DFT results

Q: What does DFT-LDA give for selenium (Se) (R3̄) (remark: doubtful: it includes the strain energy of another functional's geometry)?
A: The relative energy vs. the C2/c polymorph is -89.08 meV atom⁻¹.

Task: estimate the RPA@r²SCAN result for SrO2 (Immm).
Answer: relative energy vs. the C2/c polymorph 8.28 meV atom⁻¹